Calculated properties

aminated m-HfO2(001) with 3.8 NH2 and 3.8 OH per nm², all in bridging positions, one impact of a neutral 25 eV Ar atom, along the surface normal, aiming point 0.1 Å from the uppermost Hf atom, trajectory missing H 1.2 Å above the top by 1.90 Å and N 0.4 Å above the top by 1.82 Å, 0 K slab / r2SCAN molecular dynamics (remark: one trajectory, not a mean) / greatest recoil energy of any of the slab's Hf atoms 8.19 eV / greatest recoil energy of any of the slab's H atoms 0.36 eV / greatest recoil energy of any of the slab's N atoms 0.86 eV